compound & symmetry & method & net magnetization [μB per atom] \\
\hline
BaIrSiO$_{6}$ & P312, No. 149 & mBEEF & 0.3 \\
VZr$_{2}$ & P6/mmm, No. 191 & HSE06 & 0.4 \\